Calculated properties

Q: What does r2SCAN give for rhombohedral Fe$_4$MgTi$_3$ (R$\bar{3}$m) (remark: doubtful)?
A: The density of electronic states g(E) within roughly 0.2 eV on either side of the Fermi level is 0.653 states/eV per atom, the spin polarization around the Fermi energy is -13.69 %, the VRH shear modulus G is 61.12 GPa, the Young's modulus (Voigt–Reuss–Hill average) is 153.4 GPa, the elastic stiffness coefficient c$_{11}$ is 194.0 GPa and the elastic stiffness coefficient c$_{12}$ is 70.59 GPa.

Task: estimate the MACE-MPA-0 (machine-learned potential) result for trigonal CoIrO$_6$Pb (P$\bar{3}$1m).
Answer: polycrystalline transverse sound velocity 1.985 km s⁻¹ and Debye temperature derived from elastic moduli 284.6 K

Task: estimate the rVV10 result for monoclinic C$_8$H$_8$BrNO$_2$ (P2$_1$).
Answer: m$_e$* 4.18 m_0

Task: estimate the r²SCAN+rVV10 result for monoclinic Cl$_2$PbSSr (P2/m).
Answer: m$_e$* 0.56 m_0

Q: What does OFR2 give for IrCo (I41/amd)?
A: The magnetization M is 0.48 Bohr magnetons per atom.

Task: estimate the r²SCAN+D3(BJ) result for Hf2TiSe4Te2 (C2/m).
Answer: average volume per atom 26.2 Å^3/atom

Task: estimate the PBEsol+DMFT result for cubic BPt$_6$V$_2$ (Fm$\bar{3}$m).
Answer: largest persistent d-electron local moment in the paramagnet 2.422 μB and maximum equal-time d-shell moment 2.801 μB

Task: estimate the r2SCAN result for Ti5WRu4 (P4/mmm) (on the lattice of V5WRu4).
Answer: elastic stiffness coefficient c$_{33}$ 528.0 GPa, elastic stiffness coefficient c$_{44}$ 114.2 GPa, VRH Poisson's ratio 0.315, longitudinal wave velocity of the polycrystalline aggregate 6.886 km s⁻¹, polycrystalline transverse sound velocity 3.580 km s⁻¹ and Debye temperature derived from elastic moduli 500.3 K

Task: estimate the LDA result for Zn2OCl2 (Fddd) (+1% uniaxial strain along [001]).
Answer: m$_e$* 0.30 m_0

Task: estimate the PET-OMat-S (machine-learned potential) result for orthorhombic Ni$_3$V$_2$ (Cmcm).
Answer: enthalpy of formation -0.18 eV/atom

Q: What does PBEsol give for tetragonal Cs$_2$HI (P4/mbm) (+1% (001) biaxial strain)?
A: The theoretical E$_g$^dir is 2.906 eV.

Q: What does r²SCAN+D3(BJ) give for orthorhombic BrCN (Imm2) (remark: doubtful)?
A: The hole eff. mass (directional harmonic avg.) is 1.486 m_0.

Task: estimate the B3LYP result for rhombohedral lithium scandium oxide (R$\bar{3}$m).
Answer: lowest optical phonon frequency at Γ (imaginary shown as negative) -86.63 cm-1

Task: estimate the SCAN+rVV10 result for CaCoRuGe2 (I-4m2) (+2.4% uniaxial strain along [001]).
Answer: theoretical band gap E$_g$ 0.00 eV

Q: What does HSE06 give for orthorhombic CrK$_2$Se$_2$ (Ibam) (remark: not the ground state; doubtful: it relaxed to a cell whose proportions differ from the given one's by over 8%)?
A: The magnetization M is 0.80 Bohr magnetons per atom.

Task: estimate the PBEsol result for orthorhombic Co$_5$Mo$_2$Rh (Amm2).
Answer: theoretical band gap E$_g$ 0.00 eV